DFT results

## cyclo[CH2CH2CH2CH2CH2] adsorbed on Al-terminated Al3Ti(110)
optB88-vdW//rev-vdW-DF2 results
remark: the same calculation in rev-vdW-DF2 missed its lab check on binding energies
Gibbs free energy change on adsorption (harmonic) at 200 °C and 10 Pa: 0.67 eV
Gibbs free energy change on adsorption (harmonic) at 300 °C and 10 Pa: 0.90 eV
Gibbs free energy change on adsorption (harmonic) at 400 °C and 10 Pa: 1.12 eV

## lanthanum and gallium co-doped monoclinic ZrO₂ (P21/c) on 3.12% and 3.12% of cation sites respectively, with 1.56% of O sites vacant for charge compensation, stress-free, one quasi-random Zr30LaGaO63 cell
PBEsol results
remark: not checked against measurements
mean high-frequency relative permittivity: 5.26

## indium gallium oxide (amorphous, 1 In per 1 Ga), H on metal at an O vacancy holding one H (charge -1; with two electrons trapped on metals)
r2SCAN results
remark: such values missed their lab check, which had only other elements; a learned potential made the glass; some sites may ionize in a larger cell; most sites are probably less stable than at charge +1
average absolute value of C_Q(²H) across 10 sites: 0.071 MHz
²H nuclear quadrupole coupling constant C_Q (absolute value, minimum over 10 sites): 0.048 MHz
largest ²H NMR quadrupolar coupling magnitude C_Q in a set of 10 sites: 0.093 MHz
standard deviation (1σ) of the magnitude of the ²H quadrupolar coupling constant C_Q over 10 sites: 0.014 MHz

## H/Si(001)-(2×1), H-covered everywhere but the reaction site, reaction SnH4(g) → SnH3* + H* (dissociative adsorption) at the two atoms of one dimer (bare Ge and bare Ge), 2.36 nm² cell
rev-vdW-DF2//r²SCAN+rVV10 results
remark: r2SCAN+rVV10 missed its lab check on barriers
energy barrier measured from the adsorbed state: 0.19 eV
transition-state energy relative to the separated reactants: -0.23 eV
activation energy for the back reaction: 1.64 eV

## Al(CH₃)Cl₂ adsorbate on γ-phase TiAl(110) with Al termination
detailed balance with unit sticking on rev-vdW-DF2 results
remark: this method missed its lab check on binding energies
common logarithm of the desorption rate coefficient k_des in s⁻¹ at 200 °C: -0.5
common logarithm of the desorption rate coefficient k_des in s⁻¹ at 300 °C: 2.5
common logarithm of the desorption rate coefficient k_des in s⁻¹ at 400 °C: 4.6

## the reaction Al(N(CH3)2)2Cl* → Al(N(CH3)2)Cl* + N(CH3)2* on Al-terminated RuAl(100)
optB88-vdW//rev-vdW-DF2 results
remark: the same calculation in rev-vdW-DF2 missed its lab check
forward activation barrier from the adsorbed reactant: 0.99 eV
E_a,app (from the gas-phase reactant): -2.27 eV

## fluorinated α-phase Al₂O₃(0001) with 15.3 F per square nanometre, ligand transfer F* + Hhfac → hfac* + HF, which hands hfac to a top Al atom (originally bonded to 3 O and 3 F), 1.37 nm² cell
rev-vdW-DF2//r²SCAN+rVV10 results
remark: not checked against measurements
ΔE_ads before reaction (negative if bound): -0.40 eV
ΔE_rxn (separated reactants → separated products, lowest-energy surface configuration found): 1.76 eV

## BiO + F⁻ channel of DEA to gaseous BiOF
r²SCAN-D4//ωB97X-D3(BJ) results
remark: not checked against measurements
0 K thermochemical threshold energy: 0.69 eV